Calculated properties

crystal, symmetry, functional, result
Ag3InF7, Cm, r²SCAN, average Bader charge of Ag 0.98 e; average Bader charge of In 2.20 e; average Bader charge of F -0.73 e
Sr₂LaPd₂, "P4/mbm, No. 127", r²SCAN, average Bader charge of Sr 1.21 e; average Bader charge of La 0.67 e; average Bader charge of Pd -1.55 e
Sc₃Cu₄Ga₂, "P-3m1, No. 164", r²SCAN, average Bader charge of Sc 1.44 e; average Bader charge of Cu -0.78 e; average Bader charge of Ga -0.59 e
NbVW, "Cmme, No. 67", r²SCAN, average Bader charge of Nb 0.22 e; average Bader charge of V 0.33 e; average Bader charge of W -0.55 e
Ni3PtSi2, P4mm, r²SCAN, average Bader charge of Ni -0.18 e; average Bader charge of Pt -1.05 e; average Bader charge of Si 0.79 e
Ta₂V₃Ge, "R-3m, No. 166", r²SCAN, average Bader charge of Ta 0.32 e; average Bader charge of V 0.22 e; average Bader charge of Ge -1.29 e
Sr₂PtTiO₆, "P2₁/c, No. 14", r²SCAN, average Bader charge of Sr 1.63 e; average Bader charge of Pt 1.66 e; average Bader charge of Ti 2.31 e; average Bader charge of O -1.21 e
K₃Ac₂PuS₆, "C2/m, No. 12", r2SCAN+rVV10, average Bader charge of K 0.81 e; average Bader charge of Ac 2.05 e; average Bader charge of Pu 1.85 e; average Bader charge of S -1.40 e
DyNiSi₂, "Cmcm, No. 63", r²SCAN, average Bader charge of Dy 1.59 e; average Bader charge of Ni -1.00 e; average Bader charge of Si -0.29 e
Zr₃TiF₁₅, "C2/c, No. 15", r2SCAN+U, average Bader charge of Zr 2.95 e; average Bader charge of Ti 2.26 e; average Bader charge of F -0.74 e
sulvanite Cu3NbTe4, P-43m, r2SCAN+rVV10, average Bader charge of Cu 0.13 e; average Bader charge of Nb 1.28 e; average Bader charge of Te -0.42 e
Rb₂ZnSe₂, "Ibam, No. 72", r2SCAN+rVV10, average Bader charge of Rb 0.79 e; average Bader charge of Zn 0.75 e; average Bader charge of Se -1.17 e